DFT results

When the (11-20) facet of WC-type HfS (film 10.1 angstroms in thickness) is calculated with DFT (LDA) (remark: doubtful: it includes the strain energy of another functional's geometry), the surface energy γ is 2.2 J/m2.
When Ti2CoNi2Si4 [P3m1] is calculated with hybrid DFT (HSE06), the DOS near E_F (about ±0.2 eV) is 0.213 states/eV per atom.
When BeCd3Te4 [I-42m] is calculated with DFT (r2SCAN), the cell parameter a is 6.335 Å and the cell length c is 12.58 Å.
We ran DFT (LDA) on Cl substituting for Se in LiCu2TaSe4 [P-42m] (1 in 16) (remark: doubtful: it includes the strain energy of another functional's geometry) and found that its substitutional energy is 0.7 eV.
We ran optPBE-vdW on a neutral S vacancy in MnS2O6F2 [P-3] (33-atom cell, from the pure elements) (remark: doubtful: it includes the strain energy of another functional's geometry) and found that its formation enthalpy is 7.8 eV.
We ran DFT (PBEsol) on the (10-11) facet of Ag2Cr2TiSe6 [P-31m] (film 8.3 angstroms in thickness) and found that its electron affinity (EA) is 5.0 eV.
When the (1 1 0) facet of Zr4WZn3 [P4/mmm] (film 4.7 angstroms in thickness) is calculated with hybrid DFT (HSE06), the E_vac − E_F is 3.9 eV.
We ran r2SCAN+D3(BJ) on the point defect Cl_Te (next to 3 Bi and 3 Sb) in BiSb3Te3 [C2/m] (site fraction 1/18) and found that its cell parameter a is 7.471 Å, its b lattice parameter is 4.386 Å, its cell length c is 28.09 Å, its ⟨d_NN⟩ (dopant site, 6-fold coordination) is 3.237 Å and its relative change in volume per atom is -0.227 %.